First-principles data

AlP:Mg (F-43m, [Mg] = 1.5×10²¹ cm⁻³, 6.25% of the Al sublattice), periodic charge-neutral doping, pristine r2SCAN lattice constants, SOC not included by TASK on r2SCAN geometries (remark: not checked against measurements) → number of free holes per dopant 1
BP:Si (F-43m, [Si] = 1.3×10²¹ cm⁻³, 3.12% of the P sublattice), periodic charge-neutral doping, pristine r2SCAN lattice constants, SOC not included by HSE06 on r2SCAN geometries (remark: not checked against measurements) → number of free holes per dopant 1, calculated band gap of the undoped host 1.961 eV
Be-substituted GaAlAs₂ (P-4m2, 3.12% of Ga atoms replaced, dopant density 3.4×10²⁰ cm⁻³), atomically ordered alloy, neutral dopants on a regular lattice, r2SCAN cell of the dopant-free crystal, SOC off by LAK on r2SCAN geometries (remark: not checked against measurements) → number of free holes per dopant 1